{"formula": "SiC (silicon carbide)", "sg": "#119", "case": "neutral C-on-Si antisite defect (C_Si), biaxially strained by +1% in the (001) plane, supercell of 32 atoms, silicon-rich", "xc": "r2SCAN+D4", "remark": "doubtful: it includes the strain energy of another functional's geometry", "defect formation enthalpy ΔH_f [eV]": 5.0}